HSE06 predicts that a W_In-V_In pair in monoclinic indium gallium zinc oxide (InGaZnO4) in P2/m (Ga and Zn ordered in rows, charge +2, spin 1, on the In site with 6 O at a mean 2.19 Å and the In site with 6 O at a mean 2.19 Å, about C2 symmetry, nucleus: In with 6 O at 2.13 to 2.21 Å, 2.19 Å from the atom with the most spin) (remark: the isotropic part lacks core polarization) has an isotropic part of the ¹¹⁵In hyperfine interaction of -103 MHz and a b(¹¹⁵In) (A∥ = a + 2b) of 1.07 MHz.
r²SCAN on HSE06 geometries gives a Zn_In-H_i pair in bixbyite indium sesquioxide in Ia-3 (charge +1, spin 1/2, on the In site with 6 O at a mean 2.19 Å, about C1 symmetry, nucleus: In with 6 O at 2.12 to 2.27 Å, 2.27 Å from the atom with the most spin) (remark: the isotropic part lacks core polarization) an isotropic part of the ¹¹⁵In hyperfine interaction of -49.4 MHz and a b(¹¹⁵In) (A∥ = a + 2b) of -2.13 MHz.